{"formula": "HCOOH* → CHOH* + O* on acac-precovered Ir(111) (3.1 acac/nm²)", "case": "1.61 nm² cell, acac: acetylacetonate", "xc": "optB88-vdW//rev-vdW-DF2", "remark": "the same calculation in rev-vdW-DF2 missed its lab check on clean surfaces' barriers; the layer has a lower arrangement that the search missed; counts from the reactant's rearranged layer; the top may be too high, as its layer is in a higher form than the reactant's; the search may have missed a lower arrangement of the layer", "apparent activation barrier, referenced to the gas-phase reactant [eV]": 1.11}
{"formula": "loss of N(CH₃)₂ from cyclopentadienyl Al(N(CH₃)₂)2(Cp)* to give Al(N(CH₃)₂)(Cp)* and N(CH₃)₂* on the Al termination of Ni₂Al₃(101̄1)", "xc": "optB88-vdW//rev-vdW-DF2", "remark": "the same calculation in rev-vdW-DF2 missed its lab check", "apparent activation barrier, referenced to the gas-phase reactant [eV]": -2.46}